- Nb₂TaGe₆ [C222]: DFT (r2SCAN) nearest neighbours (Ge–Ge) 2.66 Å, nearest neighbours (Nb–Ge) 2.68 Å, nearest neighbours (Ta–Ge) 2.68 Å
- CuTlSbTe₃ [P2₁/m]: r2SCAN+rVV10 nearest neighbours (Cu–Cu) 2.55 Å, nearest neighbours (Cu–Te) 2.60 Å, nearest neighbours (Sb–Te) 3.00 Å, nearest neighbours (Tl–Te) 3.38 Å
- PtPd₅Ti₂ [Pbam]: DFT (r2SCAN) nearest neighbours (Ti–Pt) 2.73 Å, nearest neighbours (Pd–Pd) 2.75 Å
- NaCm₂F₈ [C2/m]: DFT (r2SCAN) nearest neighbours (Cm–F) 2.27 Å, nearest neighbours (Na–F) 2.27 Å, nearest neighbours (F–F) 2.35 Å
- Ga₇Pt₄La₃ [C2/m]: DFT (r2SCAN) nearest neighbours (Pt–Ga) 2.51 Å, nearest neighbours (La–Pt) 2.95 Å, nearest neighbours (La–Ga) 3.13 Å
- Mg₂AgRbBr₆ [C2/c]: r2SCAN+rVV10 nearest neighbours (Mg–Br) 2.47 Å, nearest neighbours (Ag–Br) 2.63 Å, nearest neighbours (Rb–Br) 3.27 Å
- BaMn₂P₂O₈ [I4₁/acd]: r2SCAN+U nearest neighbours (P–O) 1.54 Å, nearest neighbours (Mn–O) 2.12 Å, nearest neighbours (Ba–O) 2.74 Å
- Na₂CrO₄·4H₂O [P2₁/c]: DFT (r2SCAN) nearest neighbours (O–H) 0.97 Å, nearest neighbours (Cr–O) 1.63 Å, nearest neighbours (Na–O) 2.31 Å
- Ba3ZnPu2O9 [P-3m1]: r2SCAN+U nearest neighbours (Pu–O) 2.09 Å, nearest neighbours (Zn–O) 2.13 Å, nearest neighbours (Ba–O) 2.91 Å
- W₅Nb₅Ta₂ [C2/m]: DFT (r2SCAN) nearest neighbours (W–W) 2.74 Å, nearest neighbours (Nb–W) 2.76 Å, nearest neighbours (Ta–W) 2.77 Å, nearest neighbours (Ta–Nb) 2.81 Å
- GaAuSe₂ [C2]: r2SCAN+rVV10 nearest neighbours (Ga–Se) 2.42 Å, nearest neighbours (Au–Se) 2.47 Å
- Ag₅TmBa₂S₆ [C2/m]: DFT (r2SCAN) nearest neighbours (Ag–S) 2.39 Å, nearest neighbours (Tm–S) 2.74 Å, nearest neighbours (Ba–S) 3.16 Å
- W₃ZrTl₂O₁₂ [C2]: DFT (r2SCAN) nearest neighbours (W–O) 1.77 Å, nearest neighbours (Zr–O) 2.05 Å, nearest neighbours (Tl–O) 2.66 Å
- MnCr2TeO8 [Cmmm]: r2SCAN+U nearest neighbours (Mn–O) 1.87 Å, nearest neighbours (Te–O) 1.90 Å, nearest neighbours (Cr–O) 1.92 Å
- SnThTl₂S₄ [P2/m]: r2SCAN+rVV10 nearest neighbours (Th–S) 2.75 Å, nearest neighbours (Sn–S) 2.89 Å, nearest neighbours (Tl–S) 3.17 Å
- Cs2AgP [Cmcm]: r2SCAN+rVV10 nearest neighbours (Ag–P) 2.44 Å, nearest neighbours (Cs–P) 3.66 Å
- C14H8F12FeP2 [C2/c]: r2SCAN+rVV10 nearest neighbours (C–H) 1.08 Å, nearest neighbours (C–F) 1.34 Å, nearest neighbours (C–C) 1.42 Å, nearest neighbours (C–P) 1.79 Å, nearest neighbours (Fe–C) 2.02 Å
- BaCoP₂O₈ [C2/m]: r2SCAN+U nearest neighbours (P–O) 1.52 Å, nearest neighbours (Co–O) 1.81 Å, nearest neighbours (Ba–O) 2.76 Å
- Zn₂PdCaSi [Imm2]: DFT (r2SCAN) nearest neighbours (Pd–Si) 2.42 Å, nearest neighbours (Zn–Si) 2.43 Å, nearest neighbours (Ca–Zn) 3.18 Å
- MnBaSe₃ [P6₃/mmc]: r2SCAN+rVV10 nearest neighbours (Mn–Se) 2.48 Å, nearest neighbours (Ba–Se) 3.47 Å
- C₁₁H₁₈O₃ [P2₁]: r2SCAN+rVV10 nearest neighbours (H–O) 0.98 Å, nearest neighbours (C–H) 1.08 Å, nearest neighbours (C–O) 1.22 Å
- FeCa₃N₃ [Cmcm]: DFT (r2SCAN) nearest neighbours (Fe–N) 1.80 Å, nearest neighbours (Ca–N) 2.33 Å
- Al₃Fe [P4₂/mnm]: DFT (r2SCAN) nearest neighbours (Fe–Al) 2.35 Å
- AlAgZr [Cmcm]: DFT (r2SCAN) nearest neighbours (Al–Al) 2.59 Å, nearest neighbours (Ag–Al) 2.67 Å, nearest neighbours (Zr–Ag) 2.89 Å
- CrMn₂ZnO₆ [P1]: r2SCAN+U nearest neighbours (Mn–O) 1.89 Å, nearest neighbours (Cr–O) 1.95 Å, nearest neighbours (Zn–O) 1.96 Å
- TiTe [P4/nmm]: r2SCAN+rVV10 nearest neighbours (Ti–Te) 2.81 Å
- La6CoIrSn2 [C2/m]: DFT (r2SCAN) nearest neighbours (La–Co) 2.58 Å, nearest neighbours (La–Ir) 2.77 Å, nearest neighbours (La–Sn) 3.36 Å
- In₂Sr₅As₆ [Pbam]: r2SCAN+rVV10 nearest neighbours (As–As) 2.51 Å, nearest neighbours (In–As) 2.65 Å, nearest neighbours (Sr–As) 3.15 Å
- MnKF₆ [P-1]: r2SCAN+U nearest neighbours (Mn–F) 1.76 Å, nearest neighbours (K–F) 2.78 Å
- GaNiMn₂N [P4/mmm]: DFT (r2SCAN) nearest neighbours (Ni–N) 1.92 Å, nearest neighbours (Mn–N) 1.95 Å, nearest neighbours (Mn–Ga) 2.74 Å
- C13H13ClN2OS [P-1]: r2SCAN+rVV10 nearest neighbours (H–N) 1.02 Å, nearest neighbours (C–H) 1.08 Å, nearest neighbours (C–O) 1.24 Å, nearest neighbours (C–N) 1.33 Å, nearest neighbours (C–C) 1.37 Å, nearest neighbours (C–S) 1.68 Å
- SnCoBi₂O₆ [P2₁/c]: r2SCAN+U nearest neighbours (Sn–O) 2.07 Å, nearest neighbours (Co–O) 2.10 Å, nearest neighbours (Bi–O) 2.23 Å